Calculated properties

According to DFT-r2SCAN, rhombohedral GdAgO2 [No. 166] has a mass density of 7.16 g/cm^3 and a crystal binding energy relative to isolated atoms of 5.52 eV/atom.
According to DFT-r2SCAN, orthorhombic W2Ba4Na2O11 [No. 38] has a volume of 15.7 Å3/atom.
At the DFT-r2SCAN level, orthorhombic PtCoO4 [No. 31] (remark: the magnetic order is undecided) shows a largest atom-resolved magnetic moment of 0.53 Bohr magnetons, a net magnetization of 0.20 T, a Fermi-level spin polarization magnitude of 97 % and an energy gain of the FM state over the most stable alternative spin configuration of 4 meV per magnetic atom.
According to PBEsol, fully quasi-harmonic, monoclinic Mo5Ti5Ge2B4 [No. 8] has a fully quasi-harmonic average linear thermal expansivity at room temperature using the PBEsol functional of 6.1 10⁻⁶/K.